{"formula": "reaction Ru(cymene)(chd)* → Ru(cyclo[C(CH(CH3)2)CHCHC(CH2)CHCH])(chd)* + H* on Ru(0001) precovered with 7.5 O per nm²", "case": "1.59 nm² cell, chd: 1,3-cyclohexadiene, cymene: p-cymene", "xc": "harmonic transition-state theory on RPBE//rev-vdW-DF2", "remark": "any barrier to entering the layer is left out; may be too fast, as any rise to the separated fragments isn't counted", "log10 γ (reaction probability per gas-phase collision with the surface, no blocking by the layer, 300 °C)": -18.2}
{"formula": "the reaction Ir(hfac)(CO)2* → Ir(CF3C(O)CC(CF3)O)(CO)2* + H* on Ir(111) precovered with 4.3 C2H5 per nm²", "case": "1.61 nm² cell, hfac: hexafluoroacetylacetonate", "xc": "harmonic transition-state theory on r²SCAN+rVV10//rev-vdW-DF2", "remark": "the same calculation in rev-vdW-DF2 missed its lab check on clean surfaces' barriers; the barrier may be too high, as the path starts above the reactants' lowest state; any barrier to entering the layer is left out; may be too fast, as any rise to the separated fragments isn't counted", "log10 γ (reaction probability per gas-phase collision with the surface, no blocking by the layer, 300 °C)": 0.0}
{"formula": "step SiCl4* → SiCl3* + Cl* on F-precovered CsCl-type RuSi(110) (Ru/Si termination, 12.3 F nm⁻²)", "case": "A = 0.97 nm²", "xc": "harmonic transition-state theory on r²SCAN+rVV10//rev-vdW-DF2", "remark": "the same calculation in rev-vdW-DF2 missed its lab check on clean surfaces' barriers; the layer has a lower arrangement that the search missed; the surface itself rearranges; counts from the reactant's rearranged layer; the top may be too high, as its layer is in a higher form than the reactant's; may include a further rebuilding of the surface; only an estimate, as no saddle converged; DFT didn't follow the whole path", "log10 γ (reaction probability per gas-phase collision with the surface, no blocking by the layer, 300 °C)": -28.3}
{"formula": "reaction Ni(iPr-dad)2* → Ni(iPr-dad)* + iPr-dad* on Ni/Si-terminated NiSi(111) precovered with 1.3 N(CH3)2 per nm²", "case": "1.54 nm² cell, iPr-dad: 1,4-diisopropyl-1,4-diazabutadiene", "xc": "harmonic transition-state theory on rev-vdW-DF2", "remark": "this method missed its lab check on clean surfaces' barriers; the barrier may be too high, as the path starts above the reactants' lowest state; any barrier to entering the layer is left out; DFT didn't follow the whole path; may be too fast, as any rise to the separated fragments isn't counted", "log10 γ (reaction probability per gas-phase collision with the surface, no blocking by the layer, 300 °C)": -1.4}
{"formula": "CoH(PF3)4(ad) → Co(PF3)4(ad) + H(ad) on Co/Si-terminated CoSi(100) precovered with 3.8 × 10¹⁴ I atoms/cm²", "case": "A = 1.56 nm²", "xc": "harmonic transition-state theory on RPBE//rev-vdW-DF2", "remark": "the search may have missed a lower arrangement of the layer; any barrier to entering the layer is left out; may be too fast, as any rise to the separated fragments isn't counted", "log10 γ (reaction probability per gas-phase collision with the surface, no blocking by the layer, 300 °C)": -21.2}
{"formula": "reaction Mo(CH2CHCH2)Cp(CO)2* → Mo(CH2CHCH2)Cp(CO)* + CO* on Mo(321) precovered with 10.8 O per nm²", "case": "A = 1.67 nm²", "xc": "harmonic transition-state theory on rev-vdW-DF2", "remark": "this method missed its lab check on clean surfaces' barriers; the barrier may be far too high, as the path may not begin at the reactant's lowest pose; the saddle has no imaginary mode on a rigid slab; may be too fast, as any rise to the separated fragments isn't counted", "log10 γ (reaction probability per gas-phase collision with the surface, no blocking by the layer, 300 °C)": -12.0}
{"formula": "SiH2CH3–H bond-breaking step SiH3CH3* → SiH2CH3* + H* on Si-terminated TaSi2(10-12) with 7.9 CH3O nm⁻² preadsorbed", "case": "A = 1.53 nm²", "xc": "harmonic transition-state theory on RPBE//rev-vdW-DF2", "remark": "the layer has a lower arrangement that the search missed; the surface itself rearranges; counts from the reactant's rearranged layer; the top may be too high, as its layer is in a higher form than the reactant's; the search may have missed a lower arrangement of the layer; may include a further rebuilding of the surface; the barrier may be far too high, as the top wasn't joined to the reactant; any barrier to entering the layer is left out; no saddle, as the path falls straight to the products", "log10 γ (reaction probability per gas-phase collision with the surface, no blocking by the layer, 300 °C)": -19.7}
{"formula": "the reaction Rh(EtCp)(chd)* → Rh(chd)* + (EtCp)* on Rh(111) precovered with 5.7 NH per nm²", "case": "1.57 nm² cell, chd: 1,3-cyclohexadiene", "xc": "harmonic transition-state theory on RPBE//rev-vdW-DF2", "remark": "DFT didn't follow the whole path; may be too fast, as any rise to the separated fragments isn't counted", "log10 γ (reaction probability per gas-phase collision with the surface, no blocking by the layer, 300 °C)": -32.4}
{"formula": "H loss from Si2H6* to give SiH3SiH2* and H* on the Si-terminated (112) facet of tetragonal-phase WSi2 already carrying 6.4 Br adatoms per nm²", "case": "A = 1.24 nm²", "xc": "harmonic transition-state theory on RPBE//rev-vdW-DF2", "remark": "the layer has a lower arrangement that the search missed; the saddle has no imaginary mode on a rigid slab; the surface itself rearranges; the saddle is mainly another motion than the bond's breaking", "log10 γ (reaction probability per gas-phase collision with the surface, no blocking by the layer, 300 °C)": -22.6}
{"formula": "decomposition of SiH2I2* to SiH2I* + I* over silicon-terminated NbSi2(10-12) with preadsorbed chlorine (9.1 atoms/nm²)", "case": "A = 1.53 nm²", "xc": "harmonic transition-state theory on optB88-vdW//rev-vdW-DF2", "remark": "the same calculation in rev-vdW-DF2 missed its lab check on clean surfaces' barriers; the layer has a lower arrangement that the search missed; the surface itself rearranges; counts from the reactant's rearranged layer; the top may be too high, as its layer is in a higher form than the reactant's; the search may have missed a lower arrangement of the layer; may include a further rebuilding of the surface", "log10 γ (reaction probability per gas-phase collision with the surface, no blocking by the layer, 300 °C)": -25.3}
{"formula": "H loss from SiH3CH3* to give SiH2CH3* and H* on the Si-terminated (112) facet of tetragonal-phase MoSi2 already carrying 16.9 F adatoms per nm²", "case": "A = 1.24 nm²", "xc": "harmonic transition-state theory on rev-vdW-DF2", "remark": "this method missed its lab check on clean surfaces' barriers; the layer has a lower arrangement that the search missed; the surface itself rearranges; the layer rearranges into a higher form than its reference, and a lower one may exist; may include a further rebuilding of the surface; only an estimate, as no saddle converged", "log10 γ (reaction probability per gas-phase collision with the surface, no blocking by the layer, 300 °C)": -15.1}
{"formula": "decomposition of SiH4* into SiH3* and H* over Si-terminated C54 TiSi2(111) with CH3 preadsorbed at 10.3 × 10¹⁴ cm⁻²", "case": "A = 1.36 nm²", "xc": "harmonic transition-state theory on rev-vdW-DF2", "remark": "this method missed its lab check on clean surfaces' barriers; the layer has a lower arrangement that the search missed; the surface itself rearranges; may include a further rebuilding of the surface", "log10 γ (reaction probability per gas-phase collision with the surface, no blocking by the layer, 300 °C)": -9.5}
{"formula": "reaction Ni(tmeda)Cl2* → Ni(tmeda)Cl* + Cl* on Al/Ni-terminated NiAl(110) precovered with 21.9 Ni per nm²", "case": "1.64 nm² cell, tmeda: tetramethylethylenediamine", "xc": "harmonic transition-state theory on RPBE//rev-vdW-DF2", "remark": "may include the slab's own magnetism; may be too fast, as any rise to the separated fragments isn't counted; may be bound too weakly, as this method favours another spin; further bonds break past the saddle", "log10 γ at 300 °C, γ = reaction probability per gas-surface collision": 0.0}
{"formula": "reaction Co(acac)3* → Co(CH3C(O)CHC(CH2)O)(acac)2* + H* on Si-terminated CoSi2(111) precovered with 4.0 CH3 per nm²", "case": "1.49 nm² cell, acac: acetylacetonate", "xc": "harmonic transition-state theory on RPBE//rev-vdW-DF2", "remark": "may be too fast, as any rise to the separated fragments isn't counted", "log10 γ (reaction probability per gas-phase collision with the surface, no blocking by the layer, 300 °C)": -28.3}
{"formula": "reaction RuCp2* → Ru(Cp)* + (Cp)* on Al-terminated RuAl(100) precovered with 14.9 Al per nm²", "case": "A = 1.61 nm²", "xc": "harmonic transition-state theory on RPBE//rev-vdW-DF2", "remark": "the layer is metastable; DFT didn't follow the whole path; may be too fast, as any rise to the separated fragments isn't counted", "log10 γ at 300 °C, γ = reaction probability per gas-surface collision": -8.3}